First-principles data

We ran PBEsol on rhombohedral AsB₂Sb [#160] and found that its volume per atom is 16 Å³/atom.

When orthorhombic ordered AlP₀.₅As₀.₂₅Sb₀.₂₅ [#38] (under biaxial strain of -0.75% in the (001) plane) is calculated with r2SCAN, the cell parameter a is 3.997 Å, the b lattice parameter is 8.001 Å, the lattice constant c is 11.49 Å, the D_calc is 3.314 g/cm3, the mean NN distance is 2.423 Å and the smallest first-neighbour distance of arsenic is 2.459 Å.

When tetragonal rhenium nitride tetrachloride [#79] is calculated with rVV10 (remark: without LO-TO splitting), the ω_max(Γ) is 984 cm-1.

We ran r2SCAN on Y2HfN [Immm] and found that its formation energy is -0.9 eV per atom.